Calculated properties

1. InGaZnO$_4$ quenched into the amorphous state at 3 K ps⁻¹, Ga atom (bonded to 4 O; 2.72 Å from the defect) at an O vacancy (charge +2; the missing O was bonded to 1 In and 2 Ga; nearest metals Ga at 2.2 Å, In at 2.5 Å, Ga at 2.7 Å, Ga at 3.2 Å and In at 3.7 Å): r2SCAN (remark: such values missed their lab check; a learned potential made the glass; includes a lasting rearrangement of the glass) ⁷¹Ga QCC (C_Q) 15.6 MHz, EFG asymmetry parameter η 0.66
2. elementary step SiCl$_3$N(CH$_3$)$_2$* → SiCl$_2$N(CH$_3$)$_2$* + Cl* over the silicon-terminated (021) facet of C49-phase TiSi$_2$ (axis convention a < c < b): RPBE//rev-vdW-DF2 (remark: the reactant is unbound in this method, so this means little) forward activation barrier from the adsorbed reactant 1.10 eV